First-principles data

GGA-PBEsol gives Cd5HgSbSe5 (No. 146) (close pair) (remark: doubtful) a net spin magnetisation per cell of 0.116 μ_B and a largest local magnetic moment (spin contribution) of 0.026 μ_B.